Calculated properties

wurtzite AlAs [P63mc], (11-20) surface, 10.0 Å film; PBEsol; VBM depth below vacuum 5.47 eV [measured: AlAs (F-43m): ionisation energy 6 eV]
CdCl2 [R-3m], nanosheet, 2 layers; rSCAN; VBM depth below vacuum 8.43 eV
MoS2Se2W, nanosheet; PBE (remark: doubtful); VBM depth below vacuum 5.91 eV
AlCu2InO4 [C2/m], (010) face, 6.2 Å film; WC; VBM depth below vacuum 4.94 eV